formula  symmetry  functional  result
Mg<sub>14</sub>CoVO<sub>16</sub>  P4/mmm  r2SCAN+U  mean phonon frequency (Mg) 346 cm-1; mean phonon frequency (Co) 224 cm-1; mean phonon frequency (V) 294 cm-1; mean phonon frequency (O) 445 cm-1
HoWB<sub>4</sub>  Pbam  DFT-r2SCAN  mean phonon frequency (Ho) 139 cm-1; mean phonon frequency (W) 186 cm-1; mean phonon frequency (B) 619 cm-1
CoGa<sub>2</sub>S<sub>4</sub>  I-42m  DFT-r2SCAN  mean phonon frequency (Co) 185 cm-1; mean phonon frequency (Ga) 180 cm-1; mean phonon frequency (S) 268 cm-1
C15 ZrZn<sub>2</sub>  Fd-3m  DFT-r2SCAN  mean phonon frequency (Zr) 147 cm-1; mean phonon frequency (Zn) 153 cm-1
HgInPSe  R3m  r2SCAN+rVV10  mean phonon frequency 154 cm-1; Debye temperature of the mean phonon frequency 296 K; widest phonon gap 83 cm-1; zero point energy 28.7 meV/atom; isochoric specific heat at 298 K 0.220 J/(g K)
BaGa<sub>4</sub>O<sub>7</sub>  P6<sub>3</sub>/m  DFT-r2SCAN  mean phonon frequency (Ba) 101 cm-1; mean phonon frequency (Ga) 249 cm-1; mean phonon frequency (O) 458 cm-1
AgAlTeS  Cc  r2SCAN+rVV10  mean phonon frequency (Ag) 73 cm-1; mean phonon frequency (Al) 302 cm-1; mean phonon frequency (Te) 112 cm-1; mean phonon frequency (S) 255 cm-1
ZnBeGe<sub>2</sub>N<sub>4</sub>  I-4  DFT-r2SCAN  mean phonon frequency (Zn) 207 cm-1; mean phonon frequency (Be) 560 cm-1; mean phonon frequency (Ge) 284 cm-1; mean phonon frequency (N) 613 cm-1
Ag2MnSnTe4  I-42m  r2SCAN+rVV10  mean phonon frequency 107 cm-1; Debye temperature of the mean phonon frequency 205 K; widest phonon gap 22 cm-1; zero point energy 19.9 meV/atom; isochoric specific heat at 298 K 0.216 J/(g K)
LiO<sub>2</sub>  Pbca  DFT-r2SCAN  mean phonon frequency (Li) 315 cm-1; mean phonon frequency (O) 377 cm-1
LiLa2MoO6  P21/c  r2SCAN+U  mean phonon frequency (Li) 320 cm-1; mean phonon frequency (La) 124 cm-1; mean phonon frequency (Mo) 254 cm-1; mean phonon frequency (O) 384 cm-1
KSi  I4<sub>1</sub>/acd  DFT-r2SCAN  mean phonon frequency (K) 101 cm-1; mean phonon frequency (Si) 234 cm-1